Task: estimate the ωB97X-D3(BJ) result for the gas-phase oxidative addition NbHCp2 + N2H4 → NbH(NH2)2Cp2.
Answer: Hirshfeld atomic charge on niobium in reactant 1 0.39 e, r_N–N (reacting bond, reactant 2) 1.42 angstrom, Mayer bond order of the reacting N–N bond in the second reactant 1.08 and reaction-site N charge in the second reactant from Hirshfeld population analysis -0.23 e